Crystal  Symmetry  Functional  Volume [Å³/atom]
NiFe$_{5}$Te$_{6}$  P$\bar{3}$m1  PBE  18.6